Computed values

## aqueous [Pd(C3H4N2)(OH)(H2O)2]⁺, square planar, singlet, ligand bound by 1 ring N, protonated at ring N; ligand, in any protonation state: imidazole
ωB97M-V/SMD//B3LYP-D4 with no outer waters results
Wiberg bond order from Pd to the ligand's ring N: 0.45
Wiberg bond order from Pd to hydroxide: 0.55
Wiberg bond order from Pd to water: 0.23